Compound, Case, Theory, Remark, Molecular adsorption energy (negative if bound) [eV]
α-cristobalite SiO2(101) with 4.9 OCH3 per nm², "(dimethylamino)trimethylsilane adsorbed, 1.63 nm² cell", ωB97M-V//r2SCAN+rVV10, "not checked against measurements; a lower, reacted state exists", -0.54
bare W(110) surface, "diethyl sulfide adsorbed, slab cell with a surface area of 1.13 nm²", optB88-vdW//r2SCAN+rVV10, not checked against measurements, -2.11
"amorphous Si₃N₄, surface groups: 4.3 NH₂/nm² + 4.3 NH/nm²", "MoCl5 adsorbed on a full inhibitor layer of dichlorodimethylsilane (bound by SiMe2Cl2 + H* → SiC2H6Cl* + HCl; 2.6 per nm²), less one molecule per cell,, slab cell with a surface area of 1.16 nm²", HSE06-D3(BJ)//r2SCAN+rVV10, not checked against measurements; one patch of a glass that a learned potential made; the slab has a lower form, -1.39